r²SCAN gives cleavage fracture on a (10-10) plane decorated with Si_N substitutional defects in TaN (space group P-6m2, No. 187) (WC-type structure, 2.95 Si per nm² or 1 per 4 primitive surface cells, neutral cell, cleaved between planes 1.70 Å apart, N-terminated on one side and Ta-terminated on the other) (remark: not checked against measurements; r2SCAN probably overstates the clean faces' magnetism; the clean faces are a reconstruction, which may need heat to form) a change in relaxed cleavage energy per silicon atom (energy of segregation from the crystal to the cleaved surface, negative means embrittlement) of -3.23 eV, a relative change in relaxed W_sep vs. the pure crystal of -36.7 % and a Griffith work of fracture after relaxation (both fracture surfaces together) of 2.64 J m⁻².
r²SCAN predicts that cleavage fracture on a (01-12) plane decorated with Si_Al substitutional defects in Al2O3 (space group R-3c, No. 167) (corundum-type structure, 2.05 Si per nm² or 1 per 2 primitive cells of the plane, neutral cell, cut between atomic planes 1.35 Å apart, with O outermost on both sides) (remark: not checked against measurements; may depend on the slab's thickness) has a change in relaxed cleavage energy per silicon atom (energy of segregation from the crystal to the cleaved surface, negative means embrittlement) of -2.81 eV, a relative change in relaxed W_sep vs. the pure crystal of -23.5 % and a Griffith work of fracture after relaxation (both fracture surfaces together) of 3.01 J m⁻².